With PBEsol, we obtain for a monoclinic Ga4P2AsSb(010) slab in Cm (t_film = 8.0 Å) an E_surf of 0.7 J m-2. With PBEsol, we obtain for a cubic TiNbRu2(110) slab in Fm-3m (t_film = 6.6 Å) an E_surf of 2.4 J m-2.